First-principles data

- YGa intermetallic [Cmcm], +1% uniaxial strain along [100]: r2SCAN computed band-gap energy 0.0 eV
- HoSb2O4Cl [P4/mmm]: PBEsol computed band-gap energy 0.4 eV
- hafnium zirconium selenide HfZr2Se6 [P-3m1]: r2SCAN computed band-gap energy 0.0 eV
- indium scandium aluminum nitride InSc2Al4N7 [R3m], +2% biaxial strain in the (0001) plane: PBEsol computed band-gap energy 1.6 eV
- Fe3Pd5 intermetallic [P4/mmm], -2.4% uniaxial strain along [100], other dimensions held: PBEsol computed band-gap energy 0.0 eV
- BaSrAg2PSb [Imm2], on the lattice of BaSrAg2AsSb: LDA computed band-gap energy 0.0 eV
- CuH [P63mc], +1.2% biaxial strain in the (0001) plane: PBEsol+D3 computed band-gap energy 0.6 eV
- Hg2MgZnSe4 [C2]: TPSSh computed band-gap energy 1.2 eV
- Li2BaSiO4 [I-42m]: DD-r²SCANH computed band-gap energy 8.1 eV
- C16H6N4O4 [P21], at 4.5 GPa: HSE06+D3(BJ) computed band-gap energy 1.8 eV
- Nb2Sn2S7Se [P3m1], at 1 GPa: HSE06 computed band-gap energy 0.0 eV
- nickel vanadium oxide NiVO4 [P2/c], -2.25% uniaxial strain along [010], other dimensions held: PBEsol+DMFT computed band-gap energy 0.0 eV
- In2GaAl2BAs6 [P1], P1 order with 60% unlike pairs: PBE0 computed band-gap energy 1.3 eV
- Y2CoNi4Sn3 intermetallic [P-4m2]: PBEsol+SOC computed band-gap energy 0.0 eV
- Ti2PSb [P63/mmc], +1% uniaxial strain along [11-20]: optB88-vdW computed band-gap energy 0.0 eV
- Mo3Se4Te2 [P3m1], at 2 GPa: GW (G0W0@r²SCAN) computed band-gap energy 1.1 eV
- Ag2TeCl6 [R-3]: LDA computed band-gap energy 2.3 eV
- ScSiSe3 [R-3]: HSE06+D3 computed band-gap energy 2.1 eV
- sodium lithium tantalum oxide NaLiTa2O6 [R3], R3 order with 100% unlike pairs: LDA computed band-gap energy 3.4 eV
- C6Cl2N2S4 [P21/c]: r²SCAN+D3(BJ) computed band-gap energy 0.9 eV
- SiCN2 [Pmn21]: rev-vdW-DF2 computed band-gap energy 1.6 eV
- lutetium aluminum oxide Lu3AlO6 [Cmc21], +3.6% biaxial strain in the (100) plane: PBEsol computed band-gap energy 3.8 eV
- MnGaAl2 intermetallic [I4/mmm]: HSE12s computed band-gap energy 0.0 eV
- CaNiSn intermetallic [P4/nmm]: r2SCAN computed band-gap energy 0.0 eV
- IrCu4Ag [P3m1], +3% uniaxial strain along [11-20], other dimensions held: HISS computed band-gap energy 0.0 eV
- nickel vanadium germanide Ni4V2Ge5 [Ibam], -1% uniaxial strain along [100]: HSE06 computed band-gap energy 0.0 eV
- Rb6O2ClBr [Cmmm], on the lattice of K6O2ClBr: HSE06 computed band-gap energy 1.9 eV
- Cs4K2SbP [P-6m2]: r2SCAN computed band-gap energy 0.5 eV
- Ag2BiSbO4 [C2], on the lattice of K2BiSbO4: RS-DDH computed band-gap energy 2.6 eV
- MgPb3S2Se2 [R3m]: HSE06 computed band-gap energy 0.8 eV
- In2Ga4SeS5 [Cm]: rev-vdW-DF2 computed band-gap energy 0.8 eV
- Ca2Al3Ga5 intermetallic [Amm2], +3% biaxial strain in the (010) plane, other dimensions held: optPBE-vdW computed band-gap energy 0.0 eV